DFT results

Ti2Fe4AlSb (P4/mmm) by BEEF-vdW → magnetic moment 0.00 μB/atom
NaLa2FeO6 (P21/c, no. 14) by r2SCAN+rVV10 → magnetic moment 0.00 μB/atom
Mg20Sb13 (P-1, no. 2) by r2SCAN+rVV10 → magnetic moment 0.00 μB/atom
PbCoMnF6 (P312) by HSE06 hybrid DFT (remark: the magnetic order is undecided) → magnetic moment 0.00 μB/atom
GeV2O7 (C2/m) by r2SCAN+rVV10 → magnetic moment 0.00 μB/atom
CsLi2TlSiO4 (Ima2) by r2SCAN+rVV10 → magnetic moment 0.00 μB/atom
K2H(CN) (R3m) by r2SCAN+rVV10 → magnetic moment 0.00 μB/atom
K7NaSr8PbSn7HCl38F (P1, no. 1) by r2SCAN+rVV10 → magnetic moment 0.00 μB/atom
Li2Zn3Sn2S8 (P-4) by r2SCAN meta-GGA → magnetic moment 0.00 μB/atom
Zn3Be8GeTe12 (P1) by r2SCANh → magnetic moment 0.00 μB/atom
Sc2TaC2 (P-3m1) by r2SCAN meta-GGA → magnetic moment 0.00 μB/atom
YTiSi (P4/nmm) by r2SCAN meta-GGA → magnetic moment 0.07 μB/atom
CaPtSn (P-62m, no. 189) by r2SCAN meta-GGA → magnetic moment 0.00 μB/atom
bismuth monotelluride (BiTe) (Fm-3m, no. 225) by r2SCAN+rVV10 → magnetic moment 0.00 μB/atom
Cu2BeSnSe4 (I-4, no. 82) by r2SCAN+rVV10 → magnetic moment 0.00 μB/atom
Sr2ZnScAsO3 (P4/nmm) by r2SCAN meta-GGA → magnetic moment 0.00 μB/atom
KMgB3O6 (C2221, no. 20) by r2SCAN meta-GGA → magnetic moment 0.00 μB/atom
Lu2Se2S (R-3m, no. 166) by rev-vdW-DF2 → magnetic moment 0.00 μB/atom
CuSbTe (Cm) by r2SCAN meta-GGA → magnetic moment 0.00 μB/atom
AgAlSiO4 (R3c, no. 161) by HSE06 hybrid DFT → magnetic moment 0.00 μB/atom
Al2SeO6 (P42/mnm, no. 136) by HSE06 hybrid DFT → magnetic moment 0.00 μB/atom
BaSmAlO4 (P212121, no. 19) by r2SCAN meta-GGA (remark: 4f moments left out) → magnetic moment 0.00 μB/atom
HfAu7 (Fm-3m, no. 225) by r2SCAN meta-GGA → magnetic moment 0.00 μB/atom
lead orthostannate (Pb2SnO4) (P42/mbc, no. 135) by HSE06 hybrid DFT → magnetic moment 0.00 μB/atom
TiCrIn5 (Cmmm, no. 65) by r2SCAN meta-GGA → magnetic moment 0.00 μB/atom
Co2Ni4Pt3 (C2/m) by r2SCAN meta-GGA → magnetic moment 0.93 μB/atom
Ba2Al2Se5 (Pbca, no. 61) by r2SCAN+rVV10 → magnetic moment 0.00 μB/atom
NaPbIrI6 (P312, no. 149) by r2SCAN meta-GGA → magnetic moment 0.00 μB/atom
Li2HfTeO6 (R-3, no. 148) by r2SCAN meta-GGA → magnetic moment 0.00 μB/atom
Ta3WCo12 (Im-3m) by r2SCAN meta-GGA → magnetic moment 0.39 μB/atom
Hf3TeO8 (P21/c, no. 14) by r2SCAN meta-GGA → magnetic moment 0.00 μB/atom
NaTa12Nb4W5TeSe (P4mm, no. 99) by r2SCAN meta-GGA → magnetic moment 0.00 μB/atom